LDA run on SSn₆Te₅ (#164) finished: Hill shear modulus = 33.68 GPa, Young's modulus E in the Hill approximation = 82.87 GPa, single-crystal elastic constant C11 = 94.42 GPa, single-crystal elastic constant C12 = 23.63 GPa, single-crystal elastic constant C13 = 37.40 GPa, single-crystal elastic constant C33 = 75.52 GPa
PET-OMat-S (machine-learned potential) run on AgCuGeSe₄Zn (#82) finished: Hill shear modulus = 22.07 GPa, Young's modulus E in the Hill approximation = 58.36 GPa, single-crystal elastic constant C11 = 73.19 GPa, single-crystal elastic constant C12 = 44.28 GPa, single-crystal elastic constant C13 = 46.02 GPa, single-crystal elastic constant C33 = 72.61 GPa
PET-OMAD-S (machine-learned potential) run on Sc-Ti compound ScTi₅ (#189) finished: Hill shear modulus = 40.52 GPa, Young's modulus E in the Hill approximation = 105.7 GPa, single-crystal elastic constant C11 = 138.6 GPa, single-crystal elastic constant C12 = 63.24 GPa, single-crystal elastic constant C13 = 57.92 GPa, single-crystal elastic constant C33 = 177.6 GPa
PET-MAD-S 1.6 (machine-learned potential) run on lithium silver gallium sulfide (LiAgGa₂S₄) (#121) finished: Hill shear modulus = 22.49 GPa, Young's modulus E in the Hill approximation = 59.50 GPa, single-crystal elastic constant C11 = 74.34 GPa, single-crystal elastic constant C12 = 53.41 GPa, single-crystal elastic constant C13 = 42.15 GPa, single-crystal elastic constant C33 = 79.75 GPa
PET-OMat-S+D3(BJ) (machine-learned potential) run on InGa4As5 (I-4m2) finished: Hill shear modulus = 33.72 GPa, Young's modulus E in the Hill approximation = 86.15 GPa, single-crystal elastic constant C11 = 115.6 GPa, single-crystal elastic constant C12 = 28.02 GPa, single-crystal elastic constant C13 = 49.59 GPa, single-crystal elastic constant C33 = 94.90 GPa
PET-OMAD-S (machine-learned potential) run on Ga7NP6 (I-4m2) finished: Hill shear modulus = 49.61 GPa, Young's modulus E in the Hill approximation = 125.0 GPa, single-crystal elastic constant C11 = 160.8 GPa, single-crystal elastic constant C12 = 36.78 GPa, single-crystal elastic constant C13 = 63.78 GPa, single-crystal elastic constant C33 = 132.4 GPa
SevenNet-0 (machine-learned potential) run on sodium lithium oxide (Na₂LiO₉) (#44) (remark: doubtful: it relaxed to a cell whose proportions differ from the given one's by over 8%) finished: Hill shear modulus = 6.22 GPa, Young's modulus E in the Hill approximation = 17.22 GPa, largest normal-mode wavenumber at the simulation cell's Brillouin-zone center = 928.0 cm⁻¹, VRH Poisson's ratio = 0.384, longitudinal sound speed in the polycrystalline material = 3.959 km s⁻¹, v_t (polycrystal) = 1.716 km s⁻¹
PET-OMAD-S (machine-learned potential) run on beta1-AlCu₃ (#225) finished: Hill shear modulus = 36.39 GPa, Young's modulus E in the Hill approximation = 100.0 GPa, single-crystal elastic constant C11 = 137.2 GPa, single-crystal elastic constant C12 = 130.9 GPa, single-crystal elastic constant C44 = 106.6 GPa, VRH Poisson's ratio = 0.375; vs measured: AlCu3 (bcc, Im-3m): Young's modulus 81.4 GPa (polycrystal, 873 K)